DFT results

[RPBE] Ti diffusion within the Σ5 symmetric tilt grain boundary with (210) boundary plane and [001] tilt axis in fcc Ir (remark: the same calculation in r2SCAN missed its lab check): segregation energy from the Ir lattice interior, most stable bulk site as reference (negative = stable segregation) = -0.11 eV